According to DFT (LDA), monoclinic In3GaTeSe3 in Pm (Pm ordering, 28% unlike pairs) (remark: doubtful: it includes the strain energy of another functional's geometry) has a configurational energy relative to the ordered Pm structure containing 39% unlike pairs of -0.693 meV/atom.